Calculated properties

crystal & space group & system & method & remark & result \\
\hline
Ge$_{3}$Si & Pmmn & neutral Ge vacancy (next to 3 Ge and 1 Si), 32-site supercell, μ_Si at the Si-rich limit & optB86b-vdW & doubtful: it includes the strain energy of another functional's geometry & ΔE$_{f}$ 2.70 eV \\
La4Ni3O8 & I4/mmm & Se substituting for Ni (site 2 of 2), 1 in 6 & r2SCAN & doubtful & spin polarization near E$_{F}$ -8.49 % \\
Y$_{2}$S$_{2}$Te & Immm & - & HSE06 & - & Voigt–Reuss–Hill shear modulus 24.03 GPa; modulus of elasticity (Hill average) 62.20 GPa; ν (Hill average) 0.294; aggregate compressional wave velocity V$_{P}$ 4.502 km s⁻¹; transverse acoustic velocity v$_{T}$ in polycrystalline form 2.431 km s⁻¹; Debye temperature derived from elastic moduli 259.5 K \\
BaMg$_{6}$Sn$_{2}$ & P4/mmm & neutral Sn vacancy, 36-atom host supercell, chemical potentials taken from the elemental phases & PBEsol & - & ΔE$_{f}$ 1.50 eV \\
SrMoO$_{4}$ & P2$_{1}$/c & (001) surface plane, d$_{slab}$ = 7.0 Å & r2SCAN & - & calculated bandgap 4.31 eV \\
La$_{2}$Pt$_{4}$AlSi$_{3}$ & C222 & neutral interstitial Si, 30-atom supercell & HSE06 & - & average DOS within approximately ±0.4 eV of the Fermi level 0.351 states/eV per atom \\
Lu6AsS4 & Cmcm & - & HISS & - & atomic volume 20.7 Å^3/atom \\
LiSrP & Pnma & - & PBEsol & - & atomic volume 21.0 Å^3/atom \\
Sc$_{3}$Zn$_{7}$Ga$_{2}$ & C2/m & - & HSEsol & - & average DOS within approximately ±0.4 eV of the Fermi level 0.477 states/eV per atom \\
Cu$_{3}$Al & P6$_{3}$/mmc & (0001) surface plane, d$_{slab}$ = 8.4 Å & vdW-DF-C09 & doubtful & average DOS within approximately ±0.2 eV of the Fermi level 0.380 states/eV per atom \\
NbPt$_{2}$ & Immm & (110) surface plane, d$_{slab}$ = 9.1 Å & HSE06 & - & WF 4.87 eV \\
Ti$_{2}$Ir$_{9}$Ni & P4/mmm & neutral Ni vacancy, 48-atom supercell & r2SCAN & - & average DOS within approximately ±0.4 eV of the Fermi level 0.881 states/eV per atom \\
WCo & R-3m & (11-20) surface, 5.4 Å film & PBEsol & - & magnetic moment 0.24 μB per atom \\
Nb$_{2}$VMo & F-43m & neutral vanadium vacancy, 32-atom host supercell, chemical potentials taken from the elemental phases & PET-OMAD-S (machine-learned potential) & - & ΔE$_{f}$ 2.99 eV \\
BaAsF & Cmcm & - & r2SCAN & - & atomic volume 24.0 Å^3/atom \\
Bi3Te2Se & P-3m1 & neutral Te-on-Se antisite, 36-atom cell, from the pure elements & PET-OMat-S (machine-learned potential) & doubtful: it includes the strain energy of another functional's geometry & ΔE$_{f}$ 0.47 eV \\
Sc$_{3}$SnO & Pm-3m & C incorporated on the O sublattice, site fraction 1/8 & r2SCAN+D3(BJ)-ATM & - & average DOS within approximately ±0.4 eV of the Fermi level 0.860 states/eV per atom \\
NiCu8Al3 & C2 & Li substituting for Cu (site 5 of 5), 1 in 32 & r2SCAN & - & average DOS within approximately ±0.4 eV of the Fermi level 0.337 states/eV per atom \\
Mn$_{6}$Ga$_{5}$Al & Cmmm & (010) surface plane, d$_{slab}$ = 17.1 Å & r2SCAN & doubtful & spin polarization near E$_{F}$ -27.59 % \\
TiCo$_{2}$Al$_{3}$ & P4/mmm & (110) surface plane, d$_{slab}$ = 9.9 Å & PBEsol & - & surface energy γ 2.24 J m⁻² \\
Ni$_{4}$Zn$_{3}$Ge & I4/mmm & (100) surface plane, d$_{slab}$ = 5.7 Å & HISS & doubtful: it includes the strain energy of another functional's geometry & surface energy γ 1.51 J m⁻² \\
La$_{2}$Pd$_{2}$Au$_{3}$ & C2/m & (001) surface plane, d$_{slab}$ = 20.1 Å & LDA & - & calculated bandgap 0.00 eV \\
D019 Ti$_{3}$In & P6$_{3}$/mmc & Y incorporated on the In sublattice, site fraction 1/6 & vdW-DF2 & - & average DOS within approximately ±0.4 eV of the Fermi level 1.327 states/eV per atom \\
HfZr2MoC4 & C2/m & - & HSE06 & - & average DOS within approximately ±0.2 eV of the Fermi level 0.280 states/eV per atom \\
Hf$_{2}$Ge & I4/mcm & W incorporated on the Ge sublattice, site fraction 1/8 & r2SCAN & - & cell parameter a 6.585 Å; c-axis lattice parameter 5.365 Å; average distance from the impurity site to the 10 nearest atoms 2.797 Å; volume change per atom 1.016 % \\
La$_{2}$CrGa$_{6}$ & Fm-3m & (110) surface plane, d$_{slab}$ = 12.6 Å & HSE06 & not the ground state & calculated bandgap 0.00 eV \\
MnFe$_{5}$Ni$_{6}$ & P4/mmm & - & PET-OMat-S (machine-learned potential) & - & bulk modulus B$_{0}$ 163 GPa \\
SrReO$_{3}$ & C2/m & Sb incorporated on the Re sublattice, site fraction 1/6 & HSE06 & doubtful & substitution energy E$_{sub}$ 2.00 eV \\
In2Al3P2As3 & C2 & neutral P interstitial, 30-atom cell, from the pure elements & LDA & doubtful: it includes the strain energy of another functional's geometry & ΔE$_{f}$ 2.52 eV \\
BaCuSF & P4/nmm & - & HSE06 & - & E$_{f}$ -2.24 eV per atom \\
TiMoAl$_{4}$ & I-4m2 & W incorporated on the Mo sublattice, site fraction 1/4 & optB88-vdW & - & average DOS within approximately ±0.4 eV of the Fermi level 0.628 states/eV per atom \\
LaZn$_{2}$In & Pmma & (001) surface plane, d$_{slab}$ = 7.7 Å & HSE06 & - & WF 3.54 eV \\